Calculated properties

H2PO4⁻-mediated cleavage of the Si-O bond of Si(OH)F2-OH in water, 3 additional explicit water molecules, 1 M etchant, associative mechanism by r2SCAN-D4/SMD//B3LYP-D4 (remark: this method missed its lab check) → Gibbs energy of the product complex relative to the separated reactants (25 °C) -0.4 kJ/mol
Zn2SnO4 (P4122) with 12.5% Sb substitution for Sn (1.5×10²¹ cm⁻³), periodic dopants in the neutral charge state, lattice vectors of the r2SCAN-relaxed undoped host, spin-orbit effects omitted by TASK on r2SCAN geometries (remark: the same calculation in HSE06 missed its lab check; the Fermi level is uncertain) → Fermi level above the valence band edge 3.979 eV, rise of the absorption edge 1.085 eV